First-principles data

When interstitial Cl (Cl$_\text{i}$) diffusion in rhombohedral LaAlO$_3$ (path: the lowest for long-range travel, charge +1) is calculated with DFT (PBEsol) (remark: rough, as the host's stress is far from linear; a rival form or path lies close; depends on the cell's size; not checked against measurements), the ΔP$_{min}$, lowest principal value of the transition-state elastic dipole tensor less the orientational average of the ground-state one (P > 0 for expansion) is -12.1 eV, the middle eigenvalue of ΔP = P$_{saddle}$ − ⟨P$_{ground}$ state⟩, with ⟨ ⟩ the average over orientations (positive for lattice expansion) is -6.9 eV and the largest eigenvalue of ΔP$_{ij}$ = P$_{ij}$(saddle) − ⟨P$_{ij}$(ground state)⟩ averaged over orientations (positive for lattice expansion) is 17.5 eV.
We ran DFT (r2SCAN) on interstitial H (H$_\text{i}$) diffusion in Al [Fm$\bar{3}$m, #225] (path: the lowest for long-range travel) (remark: a rival form or path lies close; the same calculation in PBEsol missed its lab check) and found that its ΔP$_{min}$, lowest principal value of the transition-state elastic dipole tensor less the orientational average of the ground-state one (P > 0 for expansion) is -0.4 eV, its middle eigenvalue of ΔP = P$_{saddle}$ − ⟨P$_{ground}$ state⟩, with ⟨ ⟩ the average over orientations (positive for lattice expansion) is 0.5 eV and its largest eigenvalue of ΔP$_{ij}$ = P$_{ij}$(saddle) − ⟨P$_{ij}$(ground state)⟩ averaged over orientations (positive for lattice expansion) is 0.5 eV.
We ran DFT (PBEsol) on vacancy-assisted diffusion of substitutional B on Si sites in 4H-SiC (path: the lowest for long-range travel within one plane, charge -2) (remark: a rival form or path lies close; the pair may not be bound; the supercell may bias an open shell's anisotropy; not checked against measurements) and found that its ΔP$_{min}$, lowest principal value of the transition-state elastic dipole tensor less the orientational average of the ground-state one (P > 0 for expansion) is -11.1 eV, its middle eigenvalue of ΔP = P$_{saddle}$ − ⟨P$_{ground}$ state⟩, with ⟨ ⟩ the average over orientations (positive for lattice expansion) is -0.5 eV and its largest eigenvalue of ΔP$_{ij}$ = P$_{ij}$(saddle) − ⟨P$_{ij}$(ground state)⟩ averaged over orientations (positive for lattice expansion) is 9.1 eV.
When interstitial Cu (Cu$_\text{i}$) diffusion in zinc blende AlAs (path: the lowest for long-range travel, charge +1) is calculated with hybrid DFT (HSE06) (remark: not checked against measurements), the ΔP$_{min}$, lowest principal value of the transition-state elastic dipole tensor less the orientational average of the ground-state one (P > 0 for expansion) is -0.8 eV, the middle eigenvalue of ΔP = P$_{saddle}$ − ⟨P$_{ground}$ state⟩, with ⟨ ⟩ the average over orientations (positive for lattice expansion) is -0.2 eV and the largest eigenvalue of ΔP$_{ij}$ = P$_{ij}$(saddle) − ⟨P$_{ij}$(ground state)⟩ averaged over orientations (positive for lattice expansion) is -0.2 eV.
When interstitial H (H$_\text{i}$) diffusion in hafnon (HfSiO$_4$) (path: the lowest for long-range travel along one line, charge +1) is calculated with DFT (r2SCAN) (remark: not checked against measurements), the ΔP$_{min}$, lowest principal value of the transition-state elastic dipole tensor less the orientational average of the ground-state one (P > 0 for expansion) is -1.6 eV, the middle eigenvalue of ΔP = P$_{saddle}$ − ⟨P$_{ground}$ state⟩, with ⟨ ⟩ the average over orientations (positive for lattice expansion) is -0.6 eV and the largest eigenvalue of ΔP$_{ij}$ = P$_{ij}$(saddle) − ⟨P$_{ij}$(ground state)⟩ averaged over orientations (positive for lattice expansion) is 2.0 eV.
When interstitial H (H$_\text{i}$) diffusion in cubic BAs (path: the lowest for long-range travel, charge -1) is calculated with DFT (r2SCAN) (remark: not checked against measurements), the ΔP$_{min}$, lowest principal value of the transition-state elastic dipole tensor less the orientational average of the ground-state one (P > 0 for expansion) is -12.2 eV, the middle eigenvalue of ΔP = P$_{saddle}$ − ⟨P$_{ground}$ state⟩, with ⟨ ⟩ the average over orientations (positive for lattice expansion) is -1.9 eV and the largest eigenvalue of ΔP$_{ij}$ = P$_{ij}$(saddle) − ⟨P$_{ij}$(ground state)⟩ averaged over orientations (positive for lattice expansion) is 15.4 eV.
When Zr migration by the interstitial mechanism in zinc-blende SiGe [F-43m] (an ordered alloy, path: the lowest for long-range travel, charge +1) is calculated with DFT (PBEsol) (remark: a change of spin could lower the barrier; not checked against measurements), the ΔP$_{min}$, lowest principal value of the transition-state elastic dipole tensor less the orientational average of the ground-state one (P > 0 for expansion) is -2.1 eV, the middle eigenvalue of ΔP = P$_{saddle}$ − ⟨P$_{ground}$ state⟩, with ⟨ ⟩ the average over orientations (positive for lattice expansion) is 7.7 eV and the largest eigenvalue of ΔP$_{ij}$ = P$_{ij}$(saddle) − ⟨P$_{ij}$(ground state)⟩ averaged over orientations (positive for lattice expansion) is 9.7 eV.
When vacancy-assisted diffusion of substitutional Co on Nb sites in bcc Nb (path: the lowest for long-range travel) is calculated with DFT (r2SCAN) (remark: an unconfirmed saddle; the same calculation in PBEsol missed its lab check), the ΔP$_{min}$, lowest principal value of the transition-state elastic dipole tensor less the orientational average of the ground-state one (P > 0 for expansion) is -1.6 eV, the middle eigenvalue of ΔP = P$_{saddle}$ − ⟨P$_{ground}$ state⟩, with ⟨ ⟩ the average over orientations (positive for lattice expansion) is 5.0 eV and the largest eigenvalue of ΔP$_{ij}$ = P$_{ij}$(saddle) − ⟨P$_{ij}$(ground state)⟩ averaged over orientations (positive for lattice expansion) is 5.0 eV.
When interstitial Cu (Cu$_\text{i}$) diffusion in α-Al$_2$O$_3$ [R$\bar{3}$c, #167] (path: the lowest for long-range travel within one plane, charge +1) is calculated with DFT (PBEsol) (remark: not checked against measurements), the ΔP$_{min}$, lowest principal value of the transition-state elastic dipole tensor less the orientational average of the ground-state one (P > 0 for expansion) is 2.0 eV, the middle eigenvalue of ΔP = P$_{saddle}$ − ⟨P$_{ground}$ state⟩, with ⟨ ⟩ the average over orientations (positive for lattice expansion) is 4.9 eV and the largest eigenvalue of ΔP$_{ij}$ = P$_{ij}$(saddle) − ⟨P$_{ij}$(ground state)⟩ averaged over orientations (positive for lattice expansion) is 11.0 eV.
When Co migration by the interstitial mechanism in wurtzite ZnO [P63mc] (path: the lowest for long-range travel within one plane, charge +2) is calculated with DFT (r2SCAN) (remark: a rival form or path lies close; the supercell may bias an open shell's anisotropy; a doubtful electronic state; not checked against measurements), the ΔP$_{min}$, lowest principal value of the transition-state elastic dipole tensor less the orientational average of the ground-state one (P > 0 for expansion) is 4.4 eV, the middle eigenvalue of ΔP = P$_{saddle}$ − ⟨P$_{ground}$ state⟩, with ⟨ ⟩ the average over orientations (positive for lattice expansion) is 5.8 eV and the largest eigenvalue of ΔP$_{ij}$ = P$_{ij}$(saddle) − ⟨P$_{ij}$(ground state)⟩ averaged over orientations (positive for lattice expansion) is 9.7 eV.
When vacancy-assisted diffusion of substitutional F on O sites in monoclinic HfO$_2$ (path: the lowest for long-range travel within one plane, charge +1) is calculated with DFT (r2SCAN) (remark: a rival form or path lies close; not checked against measurements), the ΔP$_{min}$, lowest principal value of the transition-state elastic dipole tensor less the orientational average of the ground-state one (P > 0 for expansion) is -7.4 eV, the middle eigenvalue of ΔP = P$_{saddle}$ − ⟨P$_{ground}$ state⟩, with ⟨ ⟩ the average over orientations (positive for lattice expansion) is -0.4 eV and the largest eigenvalue of ΔP$_{ij}$ = P$_{ij}$(saddle) − ⟨P$_{ij}$(ground state)⟩ averaged over orientations (positive for lattice expansion) is 5.4 eV.
We ran DFT (r2SCAN) on vacancy-assisted diffusion of substitutional Si on Ta sites in WC-type TaN (path: the lowest for long-range travel within one plane) (remark: not checked against measurements) and found that its ΔP$_{min}$, lowest principal value of the transition-state elastic dipole tensor less the orientational average of the ground-state one (P > 0 for expansion) is 4.4 eV, its middle eigenvalue of ΔP = P$_{saddle}$ − ⟨P$_{ground}$ state⟩, with ⟨ ⟩ the average over orientations (positive for lattice expansion) is 6.0 eV and its largest eigenvalue of ΔP$_{ij}$ = P$_{ij}$(saddle) − ⟨P$_{ij}$(ground state)⟩ averaged over orientations (positive for lattice expansion) is 15.3 eV.
When Sn migration by the interstitial mechanism in monoclinic ZrO2 [P21/c] (path: the lowest for long-range travel along one line, charge +4) is calculated with hybrid DFT (HSE06) (remark: not checked against measurements), the ΔP$_{min}$, lowest principal value of the transition-state elastic dipole tensor less the orientational average of the ground-state one (P > 0 for expansion) is -0.3 eV, the middle eigenvalue of ΔP = P$_{saddle}$ − ⟨P$_{ground}$ state⟩, with ⟨ ⟩ the average over orientations (positive for lattice expansion) is 4.1 eV and the largest eigenvalue of ΔP$_{ij}$ = P$_{ij}$(saddle) − ⟨P$_{ij}$(ground state)⟩ averaged over orientations (positive for lattice expansion) is 17.2 eV.
We ran DFT (PBEsol) on vacancy-assisted diffusion of substitutional Ag on Au sites in Au [Fm$\bar{3}$m, #225] (path: the lowest for long-range travel) (remark: a rival form or path lies close; this method missed its lab check) and found that its ΔP$_{min}$, lowest principal value of the transition-state elastic dipole tensor less the orientational average of the ground-state one (P > 0 for expansion) is 0.7 eV, its middle eigenvalue of ΔP = P$_{saddle}$ − ⟨P$_{ground}$ state⟩, with ⟨ ⟩ the average over orientations (positive for lattice expansion) is 2.1 eV and its largest eigenvalue of ΔP$_{ij}$ = P$_{ij}$(saddle) − ⟨P$_{ij}$(ground state)⟩ averaged over orientations (positive for lattice expansion) is 6.7 eV.
When interstitial Ta (Ta$_\text{i}$) diffusion in Si-I (path: the lowest for long-range travel, charge +1) is calculated with DFT (PBEsol) (remark: the same calculation in r2SCAN missed its lab check), the ΔP$_{min}$, lowest principal value of the transition-state elastic dipole tensor less the orientational average of the ground-state one (P > 0 for expansion) is 3.1 eV, the middle eigenvalue of ΔP = P$_{saddle}$ − ⟨P$_{ground}$ state⟩, with ⟨ ⟩ the average over orientations (positive for lattice expansion) is 6.0 eV and the largest eigenvalue of ΔP$_{ij}$ = P$_{ij}$(saddle) − ⟨P$_{ij}$(ground state)⟩ averaged over orientations (positive for lattice expansion) is 13.4 eV.
We ran DFT (PBEsol) on interstitial H (H$_\text{i}$) diffusion in cubic diamond (C) (path: the lowest for long-range travel, charge +1) (remark: the same calculation in r2SCAN missed its lab check) and found that its ΔP$_{min}$, lowest principal value of the transition-state elastic dipole tensor less the orientational average of the ground-state one (P > 0 for expansion) is -3.9 eV, its middle eigenvalue of ΔP = P$_{saddle}$ − ⟨P$_{ground}$ state⟩, with ⟨ ⟩ the average over orientations (positive for lattice expansion) is -2.1 eV and its largest eigenvalue of ΔP$_{ij}$ = P$_{ij}$(saddle) − ⟨P$_{ij}$(ground state)⟩ averaged over orientations (positive for lattice expansion) is 0.1 eV.
When interstitial B (B$_\text{i}$) diffusion in rock salt TiC [Fm$\bar{3}$m, #225] (path: the lowest for long-range travel) is calculated with DFT (PBEsol) (remark: not checked against measurements), the ΔP$_{min}$, lowest principal value of the transition-state elastic dipole tensor less the orientational average of the ground-state one (P > 0 for expansion) is -2.6 eV, the middle eigenvalue of ΔP = P$_{saddle}$ − ⟨P$_{ground}$ state⟩, with ⟨ ⟩ the average over orientations (positive for lattice expansion) is 1.7 eV and the largest eigenvalue of ΔP$_{ij}$ = P$_{ij}$(saddle) − ⟨P$_{ij}$(ground state)⟩ averaged over orientations (positive for lattice expansion) is 16.7 eV.
When In migration by the vacancy mechanism in wurtzite AlN [P63mc] (path: the lowest for long-range travel within one plane, on Al's site, paired with a vacancy of Al, charge -3) is calculated with hybrid DFT (HSE06) (remark: a rival form or path lies close; not checked against measurements), the ΔP$_{min}$, lowest principal value of the transition-state elastic dipole tensor less the orientational average of the ground-state one (P > 0 for expansion) is -14.6 eV, the middle eigenvalue of ΔP = P$_{saddle}$ − ⟨P$_{ground}$ state⟩, with ⟨ ⟩ the average over orientations (positive for lattice expansion) is 0.6 eV and the largest eigenvalue of ΔP$_{ij}$ = P$_{ij}$(saddle) − ⟨P$_{ij}$(ground state)⟩ averaged over orientations (positive for lattice expansion) is 6.0 eV.
When interstitial Si (Si$_\text{i}$) diffusion in anatase TiO$_2$ (path: the lowest for long-range travel, charge +4) is calculated with DFT (PBEsol) (remark: not checked against measurements), the ΔP$_{min}$, lowest principal value of the transition-state elastic dipole tensor less the orientational average of the ground-state one (P > 0 for expansion) is -3.3 eV, the middle eigenvalue of ΔP = P$_{saddle}$ − ⟨P$_{ground}$ state⟩, with ⟨ ⟩ the average over orientations (positive for lattice expansion) is -2.5 eV and the largest eigenvalue of ΔP$_{ij}$ = P$_{ij}$(saddle) − ⟨P$_{ij}$(ground state)⟩ averaged over orientations (positive for lattice expansion) is 1.1 eV.
We ran DFT (PBEsol) on vacancy-assisted diffusion of substitutional Zn on Ir sites in face-centered cubic Ir (path: the lowest for long-range travel) (remark: this method missed its lab check) and found that its ΔP$_{min}$, lowest principal value of the transition-state elastic dipole tensor less the orientational average of the ground-state one (P > 0 for expansion) is -2.9 eV, its middle eigenvalue of ΔP = P$_{saddle}$ − ⟨P$_{ground}$ state⟩, with ⟨ ⟩ the average over orientations (positive for lattice expansion) is 2.6 eV and its largest eigenvalue of ΔP$_{ij}$ = P$_{ij}$(saddle) − ⟨P$_{ij}$(ground state)⟩ averaged over orientations (positive for lattice expansion) is 15.2 eV.
When interstitial Pd (Pd$_\text{i}$) diffusion in α-Ge (path: the lowest for long-range travel, charge 0) is calculated with DFT (PBEsol) (remark: the same calculation in r2SCAN missed its lab check), the ΔP$_{min}$, lowest principal value of the transition-state elastic dipole tensor less the orientational average of the ground-state one (P > 0 for expansion) is -1.8 eV, the middle eigenvalue of ΔP = P$_{saddle}$ − ⟨P$_{ground}$ state⟩, with ⟨ ⟩ the average over orientations (positive for lattice expansion) is -0.9 eV and the largest eigenvalue of ΔP$_{ij}$ = P$_{ij}$(saddle) − ⟨P$_{ij}$(ground state)⟩ averaged over orientations (positive for lattice expansion) is -0.2 eV.
When interstitial Cr (Cr$_\text{i}$) diffusion in beta-Si$_3$N$_4$ [P6$_3$/m, #176] (path: the lowest for long-range travel along one line, charge +2) is calculated with DFT (PBEsol) (remark: the supercell may bias an open shell's anisotropy; not checked against measurements), the ΔP$_{min}$, lowest principal value of the transition-state elastic dipole tensor less the orientational average of the ground-state one (P > 0 for expansion) is -1.3 eV, the middle eigenvalue of ΔP = P$_{saddle}$ − ⟨P$_{ground}$ state⟩, with ⟨ ⟩ the average over orientations (positive for lattice expansion) is -0.8 eV and the largest eigenvalue of ΔP$_{ij}$ = P$_{ij}$(saddle) − ⟨P$_{ij}$(ground state)⟩ averaged over orientations (positive for lattice expansion) is 4.5 eV.
We ran hybrid DFT (HSE06) on vacancy-assisted diffusion of substitutional Si on In sites in bixbyite In$_2$O$_3$ [Ia$\bar{3}$, #206] (path: the lowest for long-range travel, charge -2) (remark: a rival form or path lies close; not checked against measurements) and found that its ΔP$_{min}$, lowest principal value of the transition-state elastic dipole tensor less the orientational average of the ground-state one (P > 0 for expansion) is -17.9 eV, its middle eigenvalue of ΔP = P$_{saddle}$ − ⟨P$_{ground}$ state⟩, with ⟨ ⟩ the average over orientations (positive for lattice expansion) is -11.9 eV and its largest eigenvalue of ΔP$_{ij}$ = P$_{ij}$(saddle) − ⟨P$_{ij}$(ground state)⟩ averaged over orientations (positive for lattice expansion) is -4.8 eV.
When vacancy-assisted diffusion of substitutional Fe on Ga sites in hexagonal GaN (path: the lowest for long-range travel within one plane, charge -3) is calculated with DFT (r2SCAN) (remark: a rival form or path lies close; the supercell may bias an open shell's anisotropy; not checked against measurements), the ΔP$_{min}$, lowest principal value of the transition-state elastic dipole tensor less the orientational average of the ground-state one (P > 0 for expansion) is -12.0 eV, the middle eigenvalue of ΔP = P$_{saddle}$ − ⟨P$_{ground}$ state⟩, with ⟨ ⟩ the average over orientations (positive for lattice expansion) is -2.0 eV and the largest eigenvalue of ΔP$_{ij}$ = P$_{ij}$(saddle) − ⟨P$_{ij}$(ground state)⟩ averaged over orientations (positive for lattice expansion) is 3.7 eV.
When interstitial H (H$_\text{i}$) diffusion in c-BN (path: the lowest for long-range travel, charge -1) is calculated with hybrid DFT (HSE06) (remark: not checked against measurements), the ΔP$_{min}$, lowest principal value of the transition-state elastic dipole tensor less the orientational average of the ground-state one (P > 0 for expansion) is -13.0 eV, the middle eigenvalue of ΔP = P$_{saddle}$ − ⟨P$_{ground}$ state⟩, with ⟨ ⟩ the average over orientations (positive for lattice expansion) is -2.2 eV and the largest eigenvalue of ΔP$_{ij}$ = P$_{ij}$(saddle) − ⟨P$_{ij}$(ground state)⟩ averaged over orientations (positive for lattice expansion) is 30.2 eV.
We ran DFT (PBEsol) on vacancy-assisted diffusion of substitutional Ge on Si sites in C54-TiSi$_2$ (path: the lowest for long-range travel along one line) (remark: a rival form or path lies close; not checked against measurements) and found that its ΔP$_{min}$, lowest principal value of the transition-state elastic dipole tensor less the orientational average of the ground-state one (P > 0 for expansion) is -3.4 eV, its middle eigenvalue of ΔP = P$_{saddle}$ − ⟨P$_{ground}$ state⟩, with ⟨ ⟩ the average over orientations (positive for lattice expansion) is 2.8 eV and its largest eigenvalue of ΔP$_{ij}$ = P$_{ij}$(saddle) − ⟨P$_{ij}$(ground state)⟩ averaged over orientations (positive for lattice expansion) is 5.2 eV.
When Zr migration by the vacancy mechanism in hcp Ru [P63/mmc] (path: the lowest for long-range travel, on Ru's site, paired with a vacancy of Ru) is calculated with DFT (PBEsol) (remark: a rival form or path lies close; this method missed its lab check), the ΔP$_{min}$, lowest principal value of the transition-state elastic dipole tensor less the orientational average of the ground-state one (P > 0 for expansion) is -0.3 eV, the middle eigenvalue of ΔP = P$_{saddle}$ − ⟨P$_{ground}$ state⟩, with ⟨ ⟩ the average over orientations (positive for lattice expansion) is 7.0 eV and the largest eigenvalue of ΔP$_{ij}$ = P$_{ij}$(saddle) − ⟨P$_{ij}$(ground state)⟩ averaged over orientations (positive for lattice expansion) is 11.7 eV.
When Zn migration by the vacancy mechanism in Cu [Fm-3m] (path: the lowest for long-range travel, on Cu's site, paired with a vacancy of Cu) is calculated with RPBE (remark: a rival form or path lies close; the same calculation in PBEsol missed its lab check), the ΔP$_{min}$, lowest principal value of the transition-state elastic dipole tensor less the orientational average of the ground-state one (P > 0 for expansion) is -0.6 eV, the middle eigenvalue of ΔP = P$_{saddle}$ − ⟨P$_{ground}$ state⟩, with ⟨ ⟩ the average over orientations (positive for lattice expansion) is -0.1 eV and the largest eigenvalue of ΔP$_{ij}$ = P$_{ij}$(saddle) − ⟨P$_{ij}$(ground state)⟩ averaged over orientations (positive for lattice expansion) is 5.1 eV.
We ran hybrid DFT (HSE06) on interstitial H (H$_\text{i}$) diffusion in sphalerite-type CdTe (path: the lowest for long-range travel, charge +1) (remark: not checked against measurements) and found that its ΔP$_{min}$, lowest principal value of the transition-state elastic dipole tensor less the orientational average of the ground-state one (P > 0 for expansion) is -6.3 eV, its middle eigenvalue of ΔP = P$_{saddle}$ − ⟨P$_{ground}$ state⟩, with ⟨ ⟩ the average over orientations (positive for lattice expansion) is -1.3 eV and its largest eigenvalue of ΔP$_{ij}$ = P$_{ij}$(saddle) − ⟨P$_{ij}$(ground state)⟩ averaged over orientations (positive for lattice expansion) is -1.1 eV.
We ran DFT (r2SCAN) on interstitial H (H$_\text{i}$) diffusion in α-quartz GeO$_2$ [P3$_1$21, #152] (path: the lowest for long-range travel, charge +1) (remark: a rival form or path lies close; not checked against measurements) and found that its ΔP$_{min}$, lowest principal value of the transition-state elastic dipole tensor less the orientational average of the ground-state one (P > 0 for expansion) is -3.5 eV, its middle eigenvalue of ΔP = P$_{saddle}$ − ⟨P$_{ground}$ state⟩, with ⟨ ⟩ the average over orientations (positive for lattice expansion) is -0.5 eV and its largest eigenvalue of ΔP$_{ij}$ = P$_{ij}$(saddle) − ⟨P$_{ij}$(ground state)⟩ averaged over orientations (positive for lattice expansion) is 1.4 eV.
We ran hybrid DFT (HSE06) on vacancy-assisted diffusion of substitutional Y on La sites in A-La$_2$O$_3$ (path: the lowest for long-range travel within one plane, charge -3) (remark: a rival form or path lies close; an unconfirmed saddle; not checked against measurements) and found that its ΔP$_{min}$, lowest principal value of the transition-state elastic dipole tensor less the orientational average of the ground-state one (P > 0 for expansion) is 1.0 eV, its middle eigenvalue of ΔP = P$_{saddle}$ − ⟨P$_{ground}$ state⟩, with ⟨ ⟩ the average over orientations (positive for lattice expansion) is 2.7 eV and its largest eigenvalue of ΔP$_{ij}$ = P$_{ij}$(saddle) − ⟨P$_{ij}$(ground state)⟩ averaged over orientations (positive for lattice expansion) is 9.0 eV.
When interstitial P (P$_\text{i}$) diffusion in ZrSiO$_4$ [I4$_1$/amd, #141] (path: the lowest for long-range travel along one line, charge -1) is calculated with hybrid DFT (HSE06) (remark: a rival form or path lies close; not checked against measurements), the ΔP$_{min}$, lowest principal value of the transition-state elastic dipole tensor less the orientational average of the ground-state one (P > 0 for expansion) is -10.4 eV, the middle eigenvalue of ΔP = P$_{saddle}$ − ⟨P$_{ground}$ state⟩, with ⟨ ⟩ the average over orientations (positive for lattice expansion) is -3.2 eV and the largest eigenvalue of ΔP$_{ij}$ = P$_{ij}$(saddle) − ⟨P$_{ij}$(ground state)⟩ averaged over orientations (positive for lattice expansion) is 9.8 eV.